According to r²SCAN+rVV10, orthorhombic antipolar Hf0.5Zr0.5O2 (space group No. 61, Pbca) containing titanium on 12.5% of its cation sites (clamped to the polar phase's (111) plane at +2% biaxial strain, in its own lowest orientation, one quasi-random Hf14Zr14Ti4O64 cell) has an effective CN of Ti of 6.3, an average first-shell bond length of Ti of 2.050 Å, an effective CN of Hf of 6.8, an average first-shell bond length of Hf of 2.145 Å, an effective CN of Zr of 6.8 and an average first-shell bond length of Zr of 2.158 Å.
According to r²SCAN+rVV10, (Ta, Li) co-doped rutile TiO2 with 3 Ta and 1 Li on Ti sites in 16 formula units (lowest arrangement found, stress-free, space group Cm) (remark: not checked against measurements; the rutile cell can't hold a distortion that may lower it) has an effective coordination number (ECN) of titanium of 5.9, a maximum Ti displacement from the ideal position of 0.08 Å, an average bond length dav of Li of 2.063 Å, a shortest Li bond length of 2.042 Å, an effective coordination number (ECN) of lithium of 6 and a maximum Li displacement from the ideal position of 0.02 Å.
At the r²SCAN+rVV10 level, (La, Cl) co-doped anatase TiO2 (1 La_Ti + 1 Cl_O in 16 f.u.) (lowest arrangement found, stress-free, space group P1) (remark: not checked against measurements) shows an effective coordination number (ECN) of titanium of 5.3, a maximum Ti displacement from the ideal position of 0.83 Å, a maximum O displacement from the ideal position of 0.82 Å and a maximum Cl displacement from the ideal position of 0.52 Å.
According to r²SCAN+rVV10, a SrTiO3–SrHfO3 perovskite superlattice with (001) orientation (2 and 2 cation planes in turn, stress-free, space group Pmc21) (remark: not checked against measurements) has an effective coordination number (ECN) of titanium of 5.3, a maximum Ti displacement from the ideal position of 0.19 Å, an average bond length dav of Hf of 2.065 Å, a shortest Hf bond length of 2.048 Å, an effective coordination number (ECN) of hafnium of 6 and a maximum Hf displacement from the ideal position of 0.08 Å.
According to r²SCAN+rVV10, a (001) superlattice of perovskite BaTiO3 and BaSnO3 (1 and 1 cation planes in turn, stress-free, space group Amm2) (remark: not checked against measurements) has an effective coordination number (ECN) of titanium of 4.8, a maximum Ti displacement from the ideal position of 0.20 Å, an average bond length dav of Sn of 2.057 Å, a shortest Sn bond length of 2.043 Å, an effective coordination number (ECN) of tin of 6 and a maximum Sn displacement from the ideal position of 0.04 Å.
At the r²SCAN+rVV10 level, polar orthorhombic (Pca21) ZrO2 with Ti on 12.5% of the cation sites (clamped to the polar phase's (001) plane at -2% biaxial strain, in its own lowest orientation, one quasi-random Zr28Ti4O64 cell) shows an effective CN of Ti of 5.7, an average first-shell bond length of Ti of 1.996 Å, an effective CN of Zr of 6.6, an average first-shell bond length of Zr of 2.139 Å, an effective CN of O of 3.3 and an average first-shell bond length of O of 2.115 Å.